Computed values

When the gas-phase dissociation Cu(CO)2 → Cu(CO) + CO is calculated with r2SCAN-D4//ωB97X-D3(BJ) (remark: not checked against measurements), the ΔE_diss(0 K) is 1.59 eV.

We ran CCSD(T)//ωB97X-D3(BJ) on the gas-phase dissociation Sr(allyl)2 → Sr(allyl) + allyl (remark: not checked against measurements) and found that its ΔE_diss(0 K) is 2.40 eV.

When the gas-phase dissociation GeMe2F → GeMeF + CH3 is calculated with PBE0-D3(BJ)//ωB97X-D3(BJ) (remark: not checked against measurements), the ΔE_diss(0 K) is 1.71 eV.

When the reaction AlH(OH2)(g) → AlH(g) + H2O(g) is calculated with PBE0-D3(BJ)//ωB97X-D3(BJ) (remark: not checked against measurements; a structure keeps a stray imaginary mode), the ΔE_diss(0 K) is 0.40 eV.

We ran PBE0-D3(BJ)//ωB97X-D3(BJ) on the gas-phase dissociation W(NtBu)2(NMe2)2 → W(NtBu)(NMe2)2 + NtBu (remark: not checked against measurements) and found that its ΔE_diss(0 K) is 5.41 eV.

When the gas-phase dissociation ZnHBr → ZnH + Br is calculated with B2GP-PLYP-D3(BJ)//ωB97X-D3(BJ) (remark: not checked against measurements), the ΔE_diss(0 K) is 4.03 eV.

When the gas-phase dissociation CH2CHO → CHCHO + H (parent molecule: vinoxy radical) is calculated with ωB97M-V//ωB97X-D3(BJ) (remark: not checked against measurements; a species has a lower, rearranged form), the ΔE_diss(0 K) is 4.70 eV.

When the gas-phase dissociation TiCp(NH2)3 → TiCp(NH2)2 + NH2 is calculated with r2SCAN-D4//ωB97X-D3(BJ) (remark: not checked against measurements), the ΔE_diss(0 K) is 3.24 eV.